Computed values

Within rev-vdW-DF2, the band of the O-H stretch of weakly hydrogen-bonded OH bonded to Si (the lower in wavenumber of 2 such; one mode per cell) at the reacting site before the step O-HfBr3* + H → O-HfBr2* + HBr (earlier: HfBr4 binds at O-H and loses Br as HBr) on α-cristobalite SiO2(101) with a single-silanol density of 4.9 nm⁻² (1.6 nm² cell) is found to have an average length of the bonds undergoing the stretching vibration of 0.981 Å. Within GGA-PBEsol, the band of the Si-Cl stretch of Cl bonded to Si (one mode per cell) at the reacting site before the step HfCl3* → HfCl2* + Cl* (earlier: HfCl4 dissociates at its bond to Cl) on p(2×2) buckled-dimer reconstruction of clean Si(100) (1.2 nm² cell) is found to have an average length of the bonds undergoing the stretching vibration of 2.078 Å.